Computed values

compound & symmetry & case & functional & remark & result \\
\hline
TiSi2 & Cmcm & free-standing 0.71 nm thick (001) film, 4 atomic layers & RPBE on rescaled r²SCAN geometries & - & density of states at the Fermi level 0.525 states/(eV atom) \\
amorphous Ti54Al36C10 & - & melt-quenched & DFT-PBEsol & some light atoms bonded to each other; a learned potential made the glass & N(E$_{F}$) 0.84 states/(eV atom) \\
cubic Mo & Im$\bar{3}$m & randomly distributed Sb_Mo substitutional defects, 12.0 per 100 lattice sites & DFT-PBEsol & - & density of states at the Fermi level 0.59 states/(eV atom) \\
tetragonal Ru$_{2}$Al$_{3}$ & I4/mmm & freestanding (001) thin film (t = 2.86 nm), 20 atomic layers, both faces Al-terminated and cut 1.26 Å above the next Ru layer & PBEsol on rescaled r²SCAN geometries & - & density of states at the Fermi level 0.231 states/(eV atom) \\
hexagonal Re & P6$_{3}$/mmc & isolated [0001] wire in vacuum, 1 nm in diameter,, 24 atoms per repeat & DFT-r2SCAN & - & density of states at the Fermi level 0.790 states/(eV atom) \\
cubic Al$_{3}$Sc & Pm$\bar{3}$m & B atoms dispersed at random in the lattice interstices, 12.0 per 100 lattice sites & LDA on PBEsol geometries & - & density of states at the Fermi level 0.37 states/(eV atom) \\
Ti$_{45}$Si$_{30}$O$_{25}$ as a non-crystalline solid & - & melt-quenched & DFT-PBEsol & a learned potential made the glass & N(E$_{F}$) 0.58 states/(eV atom) \\
W & Im-3m & randomly placed Ar atoms on W sites, 6.0 per 100 lattice sites & LDA on PBEsol geometries & - & density of states at the Fermi level 0.50 states/(eV atom) \\
cubic NiAl & Pm$\bar{3}$m & randomly distributed Sn_Al substitutional defects, 6.1 per 100 lattice sites, or 12% of the Al sites & r²SCAN on PBEsol geometries & - & density of states at the Fermi level 0.37 states/(eV atom) \\
cubic RuAl & Pm$\bar{3}$m & site-exchange disorder, long-range order parameter 0.51, where 1 is ordered and 0 random, begun with parallel moments & LDA on PBEsol geometries & relaxed without spin & density of states at the Fermi level 0.59 states/(eV atom); ΔE per atom with respect to the ideal crystal 0.261 eV/atom \\
HfSi2 & Cmcm & free-standing 0.73 nm thick (001) film, 4 atomic layers & DFT-r2SCAN & - & density of states at the Fermi level 0.342 states/(eV atom) \\
hexagonal VSi$_{2}$ & P6$_{2}$22 & randomly distributed Si vacancies, 3.2 per 100 lattice sites, or 5% of the Si sites, begun with parallel moments & DFT-PBEsol & - & density of states at the Fermi level 0.49 states/(eV atom) \\